With SCAN+rVV10, we obtain for BaMo2O4 (Imma) a calculated band gap of 1.34 eV. Calculations on HfNiSi3 (P2/m) (-1.6% biaxial strain in the (100) plane) with SevenNet-l3i5 (machine-learned potential) yield a volume of 14.6 Å³/atom.